DFT results

We ran r²SCAN on SrNiRhGa2 (I-4m2, No. 119) and found that its interband ε2 at 3 eV is 8.6 and its interband ε2 at 5 eV is 4.1. We ran r²SCAN on Pd12GaSn3 (P4/mmm, No. 123) and found that its interband ε2 at 3 eV is 12 and its interband ε2 at 5 eV is 5.3. When Y5SiS4 (I4/m, No. 87) is calculated with r²SCAN, the interband ε2 at 3 eV is 5.5 and the interband ε2 at 5 eV is 4.8. We ran r²SCAN on Hf2Zn2Al (Cmmm) and found that its interband ε2 at 0.5 eV is 49, its interband ε2 at 0.75 eV is 47, its interband ε2 at 1 eV is 43, its interband ε2 at 1.25 eV is 30, its interband ε2 at 1.5 eV is 24 and its interband ε2 at 2 eV is 18. When Ru2HfSi (Cmcm, No. 63) is calculated with r²SCAN, the interband ε2 at 0.5 eV is 25, the interband ε2 at 0.75 eV is 18, the interband ε2 at 1 eV is 18, the interband ε2 at 1.25 eV is 23, the interband ε2 at 1.5 eV is 21 and the interband ε2 at 2 eV is 21. When YbRhIn5 (P4/mmm) is calculated with r²SCAN, the interband ε2 at 0.5 eV is 60, the interband ε2 at 0.75 eV is 41, the interband ε2 at 1 eV is 34, the interband ε2 at 1.25 eV is 34, the interband ε2 at 1.5 eV is 31 and the interband ε2 at 2 eV is 26. We ran r²SCAN on Ba3Ag2Zn4 (C2/m, No. 12) and found that its interband ε2 at 3 eV is 3.6 and its interband ε2 at 5 eV is 3.6. When Sr3Au3Al2 (Cmcm) is calculated with r²SCAN, the interband ε2 at 3 eV is 7.0 and the interband ε2 at 5 eV is 5.1.